Computed values

Crystal, Symmetry, System, Functional, Lowest zone-center optical phonon frequency (negative if imaginary) [cm⁻¹]
cubic Co3NPt, Pm-3m, +2% biaxial (001) strain at constant perpendicular cell length, DFT (PBEsol), 105.7